DFT results

- gas-phase dissociation AlH(NMe2) → Al(NMe2) + H: CCSD(T)//ωB97X-D3(BJ) (remark: not checked against measurements) bond dissociation energy at 0 K 1.76 eV
- bare monoclinic-phase HfO2 (-111) substrate, surface O atom (bonded to 3 Hf, and to Mo of the adsorbate; 0.4 Å below the adsorbate-free surface's top heavy atom) beside reacted MoF6 (split into F5Mo (on Hf and O) and F (on Hf)), adsorption density 0.76 nm⁻²: r2SCAN ΔSCF on r2SCAN+rVV10 geometries (remark: its lab check passed, but had no case like this; other products may be lower) core-level O 1s binding energy (from the vacuum level of the adsorbate-free surface, calibrated to one measured line) 535.71 eV, core-level O 1s binding-energy shift (relative to the substrate's own line) 0.23 eV, initial-state part of the O 1s shift (relative to the substrate's own line) 0.38 eV, final-state (screening) part of the O 1s shift (relative to the substrate's own line) -0.15 eV
- an extra O atom in amorphous Ti37Al27C36, in one cell, at the most stable site, with nearby atoms Al 1.78, Al 1.79, Ti 1.99 Å away, without zero-point energy: RPBE on rescaled r2SCAN geometries (remark: not checked against measurements; a learned potential made the glass) solution energy at the most stable site (per atom, from triplet O2 gas) -3.75 eV
- diamond cubic Si in Fd-3m, interstitial Cd, net spin 1 μB at charge +1 and 0 μB at charge 0, in a metastable form at charge 0: DFT-HSE06 (remark: one charge is never the lowest (negative U); such values missed their lab check) emission width at 0 K (electron capture at charge +1) 0.04 eV, emission width at 0 K (hole capture at charge 0) 0.04 eV
- gas-phase EI fragmentation C2HF5 + e⁻ → [CF3CHF]⁺ + F + 2e⁻, parent molecule: pentafluoroethane: PBE0-D3(BJ)//ωB97X-D3(BJ) thermochemical threshold energy at 0 K 14.58 eV
- NH2 adsorbed on the bare (110) facet of Ta, molecular adsorption, coverage 0.81 nm⁻²: r2SCAN+rVV10 (remark: this method missed its lab check) adsorption energy (negative if bound) -4.10 eV
- B20 PdGa, r2SCAN-relaxed structure: LAK + Boltzmann transport with a constant mean free path (remark: not checked against measurements) transverse orbital magnetoresistance Δρ/ρ (averaged over three axes, with field times mean free path at 100 T nm) 1.7 %, transverse orbital magnetoresistance Δρ/ρ (averaged over three axes, with field times mean free path at 1000 T nm) 63 %, longitudinal orbital magnetoresistance Δρ/ρ (averaged over three axes, with field times mean free path at 100 T nm) 0.69 %, longitudinal orbital magnetoresistance Δρ/ρ (averaged over three axes, with field times mean free path at 1000 T nm) 16 %
- F-terminated bixbyite In2O3(111) (3.4 F nm⁻²), reaction In(CH3)* + F* + Al(CH3)3(g) → In(CH3)2* + AlF(CH3)2(g) at a top In atom (originally bonded to 3 O and 3 F), 1.78 nm² surface cell: RPBE//r2SCAN+rVV10 (remark: not checked against measurements; a state may be metastable) reaction energy of the ligand's uptake 0.02 eV
- aqueous cleavage of the Si-H bond of Si(OSiH3)(SiH3)(OH)-H (a cluster model of silicon with oxygen) by F⁻, associative pathway, 3 additional explicit waters, etchant concentration 1 mol/L: LC-ωPBE-D3(BJ)/SMD//B3LYP-D4 (remark: this method missed its lab check; the change with temperature is unreliable) log10 of the Eyring rate per bond in s⁻¹ (80 °C, 1 mol/L of etchant) -0.1
- gaseous CF3CFCF2OCFCF2: ωB97M-V//ωB97X-D3(BJ) (remark: not checked against measurements; a ground state's spin is unsure) adiabatic ionization energy (the cation is rearranged) 9.00 eV
- amorphous oxide of In and Zn in the atomic ratio 1:1, Zn atom (bonded to 4 O; 2.23 Å from the defect) at an O vacancy (charge +2; the missing O was bonded to 1 In and 3 Zn; nearest metals Zn at 1.9 Å, In at 2.1 Å, Zn at 2.2 Å, Zn at 3.1 Å and Zn at 3.2 Å): DFT-r2SCAN (remark: such values missed their lab check; a learned potential made the glass) quadrupole coupling C_Q of ⁶⁷Zn 31.2 MHz, field-gradient asymmetry η 0.45
- InGaZnO4 (amorphous, quench rate = 270 K/ps), O atom (bonded to 3 In and 1 Ga at 1.90 to 2.36 Å), melt-quench model no. 3, without defects: LAK on r2SCAN geometries (remark: such values missed their lab check; a learned potential made the glass) quadrupole coupling C_Q of ¹⁷O -2.76 MHz
- structurally rearranged amorphous Si3N4 surface bearing NH2 and NH groups, recoil ejection of H from the surface, outward normal impulse on an outermost hydrogen atom bound to 1 surface nitrogen atom, 1.16 nm² simulation cell at 0 K: r2SCAN molecular dynamics (remark: not checked against measurements; a learned potential made the glass) outward kinetic energy left to the H once it has escaped (estimated after a recoil of 5.724 eV) 0.18 eV, outward kinetic energy left to the H once it has escaped (estimated after a recoil of 7.524 eV) 2.11 eV
- MoBr2 adspecies on the Si termination of tetragonal MoSi2(112): RPBE//rev-vdW-DF2 (remark: the same calculation in rev-vdW-DF2 missed its lab check) formation energy (against Mo(s), HBr(g) and H2(g)) -2.59 eV
- MgO in Fm-3m, Tc on Mg's site, in its lowest form at each charge: DFT-r2SCAN (remark: the supercell may bias an open shell's anisotropy; not checked against measurements) slope of the formation energy with tensile biaxial strain in the (001) plane (charge +1, Fermi level at the valence band top, minimum over orientations) -67 meV/%, slope of the formation energy with tensile biaxial strain in the (001) plane (charge +1, Fermi level at the valence band top, maximum over orientations) -38 meV/%, slope of the formation energy with tensile strain under uniaxial stress along [110] (charge +1, Fermi level at the valence band top, minimum over orientations) -32 meV/%, slope of the formation energy with tensile strain under uniaxial stress along [110] (charge +1, Fermi level at the valence band top, maximum over orientations) -18 meV/%
- gas-phase reaction [Sr(OtBu)2]2 → 2 Sr(OtBu)2: ωB97M(2)//PBE0-D3(BJ) (remark: not checked against measurements) dissociation enthalpy at 298 K 265.5 kJ/mol
- gaseous HfF2(NMe2)⁺, cation of: (dimethylamido)difluorohafnium: ωB97M-V//ωB97X-D3(BJ) ground-state spin multiplicity 1
- amorphous 10:1:1 indium-gallium-zinc oxide, In atom (bonded to 6 O; 3.71 Å from the defect) at interstitial H (charge -1; as H on metal; nearest metals In at 1.8 Å, In at 2.0 Å, Ga at 3.2 Å, In at 3.3 Å and Zn at 3.5 Å): LAK on r2SCAN geometries (remark: such values missed their lab check, which had only other elements; a learned potential made the glass; usually not the lowest form at this charge; the sign means little, as η is near 1) quadrupole coupling C_Q of ¹¹⁵In 233 MHz
- gaseous RhI3, name: rhodium triiodide: ωB97X-D3(BJ) (remark: a ground state's spin is unsure) harmonic wavenumber (mode 1 of 6 in ascending order) 57 cm-1, harmonic wavenumber (mode 2 of 6 in ascending order) 58 cm-1, harmonic wavenumber (mode 3 of 6 in ascending order) 70 cm-1, harmonic wavenumber (mode 4 of 6 in ascending order) 254 cm-1, harmonic wavenumber (mode 5 of 6 in ascending order) 268 cm-1, harmonic wavenumber (mode 6 of 6 in ascending order) 269 cm-1
- the aqueous cleavage of the Si-H bond of Si(OSiH3)(SiH3)2-H (a cluster model of silicon's native oxide) by water, 3 further explicit waters, in pure water, associative path: DLPNO-CCSD(T)/CBS//B3LYP-D4 plus ωB97M-V/SMD solvation (remark: this method missed its lab check; the change with temperature is unreliable) log10 of the Eyring rate per bond in s⁻¹ (80 °C, in pure water) -5.0, log10 of the Eyring rate per bond in s⁻¹ (160 °C, in pure water) -3.5
- reaction Ru(OAc)(g) + e⁻ → Ru⁺(g) + OAc⁻(g) + e⁻: ωB97M-V//ωB97X-D3(BJ) (remark: not checked against measurements; an atom's spin-orbit lowering may be too small) thermochemical threshold energy at 0 K 7.57 eV
- the first transition state in the aqueous cleavage of the Si-O bond of Si(OH)2F-OSiH3 (a cluster model of SiO2) by H3PO4, 3 further explicit waters, etchant at 1 mol/L, associative path; at this point: Si-O forms: B3LYP-D4/C-PCM Si-O distance (bond to the leaving group) 1.617 Å, magnitude of the imaginary frequency 143 cm-1, Si-O distance (forming bond) 2.305 Å, angle between the forming bond and the bond to the leaving group 81 degrees
- Si(001)-(2×1):H at −3.0% in-plane strain, neutral Sn atom on Si's site, 2.22 nm² supercell: r2SCAN+rVV10 (remark: its k-points omit Γ, so the gap may be too wide) calculated gap of the thin slab with its surface states (with Sn in the sixth atomic layer) 1.11 eV, calculated gap of the thin slab with its surface states (with Sn in the ninth atomic layer) 1.10 eV
- diamond (carbon), divacancy, charge 0, spin 1, about C2 symmetry, nucleus: C with 3 C at 1.49 to 1.51 Å, 2.73 Å from the atom with the most spin, mean of 2 alike: DFT-HSE06 (remark: the ground state is unsure; may be spin-contaminated) principal ¹³C hyperfine value (smallest in size) 73.3 MHz, principal ¹³C hyperfine value (middle in size) 73.7 MHz, principal ¹³C hyperfine value (largest in size) 158 MHz, core-polarization part of the isotropic ¹³C hyperfine coupling -32.1 MHz